First-principles data

Formula	Case	Method	Remark	Areal density of contacts from the film's Sc to the electrode's Rh [per nm²]	Shortest length of contacts from the film's Sc to the electrode's Rh [Å]	Mean length of contacts from the film's Sc to the electrode's Rh [Å]	Areal density of contacts from the film's Sc to the electrode's Al [per nm²]	Shortest length of contacts from the film's Sc to the electrode's Al [Å]	Mean length of contacts from the film's Sc to the electrode's Al [Å]
wurtzite-type Ga0.67Sc0.33N(0001) capacitor with Rh-terminated RhAl(001) electrodes at zero bias	8 cation planes thick, ordered alloy with zigzag chains of the rarer cation, CsCl-type RhAl strained to fit the film, abrupt single-domain model, at the interface that the polarization points toward	r²SCAN+rVV10	not checked against measurements	14.1	2.62	3.08	1.2	3.49	3.49